At the BEEF-vdW level, rhombohedral ordered CaAl0.5Ga1.5B2O7 (space group R3, rhombohedral) (remark: doubtful: it includes the strain energy of another functional's geometry) shows an energy relative to the composition-weighted average of CaAl2B2O7 and CaGa2B2O7 in their R-3c forms of -0.325 meV per atom.

According to HSE, Cd substituting for Al in Sc4InAlN6 (space group P2/m) (1 in 4) (remark: doubtful: it includes the strain energy of another functional's geometry) has a substitution energy E_sub of 5.00 eV.

At the r²SCAN+rVV10+SOC level, CsCl-type TiRu shows a N(E) within ~0.4 eV of EF of 0.250 states/eV per atom.

At the r²SCAN level, the (101) surface of Sr4Mg5La (space group P4/mmm) (12.0 Å film) shows a calculated energy band gap of 0.00 eV.

According to HSE, Ga replacing In (Ga_In) in orthorhombic In1 K3 P2 (space group Ibam, orthorhombic) (12.5% Ga doping) has an a of 7.722 Å, a b of 14.42 Å, a c of 6.794 Å, an average distance from the dopant site to its 4 nearest neighbors of 2.488 Å and a change in average atomic volume of -0.849 %.

At the GGA-PBEsol level, the hexagonal Co(0001) surface (space group P6/mmm, hexagonal) (10.4 Å thick layer) shows a surface energy γ of 2.65 J m⁻². Experiment gives Co (phase not stated) a mean surface energy of 2.282 J/m² (high temperature, printed temperature unit doubtful).

According to r²SCAN+rVV10, the cubic Ba2 Bi1 Fe1 O6(1 1 0) surface (space group Fm-3m, cubic) (5.8 Å thick layer) (remark: not the ground state) has an IP of 5.51 eV.

According to SOGGA, the wolframite-type GaTaO4(0 1 0) surface (16.7 Å thick layer) has an E_vac − E_CBM of 4.18 eV.

According to rVV10, a neutral Al-on-La antisite in LaTiAlGe2 (space group I-4m2) (25-atom cell) has a N(E) within ~0.4 eV of EF of 0.694 states/eV per atom.

At the r²SCAN+SOC level, the tetragonal Al5 Rh1 Ru4(1 1 0) surface (space group P4/m, tetragonal) (9.4 Å thick layer) shows a calculated energy band gap of 0.00 eV.

At the r²SCAN level, the monoclinic C3 Ta2 Zr1(0 1 0) surface (space group C2/c, monoclinic) (14.3 Å thick layer) shows a mean nearest-neighbor separation of 2.188 Å, a slab thickness d between the centres of the outermost atoms of 12.79 Å and a shortest interatomic contact of 2.074 Å.

According to r²SCAN, cubic Ba1 F6 Si1 (space group Fm-3m, cubic) has a calculated largest Eg near the Fermi energy of 7.772 eV and a calculated highest occupied to lowest unoccupied eigenvalue gap of 7.772 eV.

According to PBEsol+DMFT, a neutral vacancy on the Ga sublattice (V_Ga) in cubic Au2 Ga1 Mn1 (space group Fm-3m, cubic) (32-atom supercell) has a largest long-lived d-shell local moment in the paramagnetic state of 3.877 Bohr magnetons and a highest instantaneous on-site magnetic moment of the d electrons of 3.958 Bohr magnetons.

At the HSE level, the (100) surface of HfAuAg (space group P4/nmm) (6.9 Å film) shows a N(E) within ~0.2 eV of EF of 0.500 states/eV per atom.

According to HSE, BeY3CrS7 (space group P63) (remark: not the ground state) has a calculated largest Eg near the Fermi energy of 1.895 eV, a calculated highest occupied to lowest unoccupied eigenvalue gap of 1.895 eV and a largest atomic spin magnetic moment of 3.020 Bohr magnetons.

According to r²SCAN+SOC, the tetragonal Au2 Ga1 La1 Zn1(1 0 0) surface (space group I-4m2, tetragonal) (8.6 Å thick layer) has a N(E) within ~0.2 eV of EF of 0.646 states/eV per atom.

At the WC level, Br replacing F (Br_F) (site 1 of 3) in monoclinic F5 Mn1 Sr1 (space group C2/c, monoclinic) (1/20 substitution) (remark: not the ground state) shows a net μ_spin per cell of 16 Bohr magnetons and a largest atomic spin magnetic moment of 3.650 Bohr magnetons.

According to HSE, Ag2HgGeSSe3 (space group Cm) has a calculated energy band gap of 0.69 eV.

According to r²SCAN, monoclinic Cl4 Hg1 In2 Pb1 (space group C2/m, monoclinic) has a CBM effective mass of 0.41 m_0.

According to HSE, P substituting for N in NiCN2 (space group Cmcm) (1 in 16) (remark: doubtful: it includes the strain energy of another functional's geometry) has a substitution energy E_sub of 2.70 eV.

According to r²SCAN, the monoclinic Ca1 Ga2 La2 Ni4(0 1 0) surface (space group C2/m, monoclinic) (8.3 Å thick layer) has a mean nearest-neighbor separation of 2.498 Å, a slab thickness d between the centres of the outermost atoms of 6.691 Å and a shortest interatomic contact of 2.326 Å.

At the r²SCAN level, vanadium replacing Cu in stannite Cu2ZnSnS4 (1/8 substitution) shows an a of 5.462 Å, a c of 10.85 Å, an average distance from the dopant site to its 4 nearest neighbors of 2.363 Å and a change in average atomic volume of 2.070 %.

According to LDA, tetragonal Ir9 V2 Zn1 (space group P4/mmm, tetragonal) has a N(E) within ~0.4 eV of EF of 0.791 states/eV per atom.

At the HISS level, tetragonal Ni1 P2 Si1 (space group P-4m2, tetragonal) shows a N(E) within ~0.4 eV of EF of 0.248 states/eV per atom.

According to r²SCAN+rVV10, the tetragonal Ir2 Mg1 Ta1(1 1 0) surface (space group P4/mmm, tetragonal) (8.5 Å thick layer) has a N(E) within ~0.2 eV of EF of 0.567 states/eV per atom.

At the GGA-PBEsol level, the cubic Ir1 V3(1 1 0) surface (space group Fm-3m, cubic) (10.5 Å thick layer) shows a N(E) within ~0.2 eV of EF of 0.930 states/eV per atom.

According to N12, neutral H in an interstitial position (H_i) in tetragonal Co1 Cu2 Pd9 (space group P4/mmm, tetragonal) (48-atom supercell, elemental reference states) (remark: not the ground state; doubtful: it includes the strain energy of another functional's geometry) has a defect formation energy of -0.11 eV.

According to PBEsol+D3(BJ), the (11-20) surface of Ba2AuN (space group R3m) (6.0 Å film) has an IP of 1.86 eV.

According to r²SCAN, Te substituting for Cl (6-fold site) in CsLiCl2 (space group P4/nmm) (1 in 16) has a substitution energy E_sub of 3.92 eV.

According to PET-OMAD-S (machine-learned potential), the (100) surface of Ta2Rh (space group I4/mcm) (12.5 Å film) has a surface energy γ of 2.61 J m⁻².

According to HSE, a (001) surface slab of Ba1 Ru1 Y3 (ca. 13 Å thick, in the ordered crystal's own setting, outermost Ba sites occupied by Ca) has a calculated energy band gap of 0.00 eV.

At the HSE level, an isolated sheet of trigonal Bi2 Ge2 S5 (space group P-3m1, trigonal) (1 monolayer) (remark: doubtful: it includes the strain energy of another functional's geometry) shows an enthalpy of formation of -0.23 eV per atom.